Simulation summary

crystal & system & theory & remark & result \\
\hline
antipolar Pbca-Hf$_{0.5}$Zr$_{0.5}$O$_{2}$ with 6.25% of the host cations replaced by yttrium and 6.25% by tantalum & stress-free, one quasi-random Hf14Zr14Y2Ta2O64 cell & r²SCAN+rVV10 & not checked against measurements & energy relative to the polar Pca21 phase -16.9 meV per formula unit \\
Na–Ir pair (neutral atoms, isolated) & lowest electronic state found, spin-unrestricted & scalar-relativistic r²SCAN & - & net number of unpaired spins (1.5 Å apart) 0.00; net number of unpaired spins (1.6 Å apart) 2; net number of unpaired spins (1.8 Å apart) 2; net number of unpaired spins (2 Å apart) 2; net number of unpaired spins (2.2 Å apart) 2 \\
gaseous RuH2F & name: fluorodihydridoruthenium & ωB97X-D3(BJ) & a species has a lower, rearranged form & zero-point energy 0.431 eV \\
an O dangling bond (backed by one Si) near the interface of SiO2 on Si(111) (model 2) & 0.7 Å into the amorphous SiO2 from interface 2 & HSE06 & one site in one model & net spin moment (charge state 0) 1 μB; length of the O atom's shortest bond, to Si (charge state 0) 1.558 Å; intrinsic atomic orbital (IAO) charge of the O atom (charge state 0) -0.82 e; largest Hirshfeld spin of one atom, on O (charge state 0) 0.28 μB \\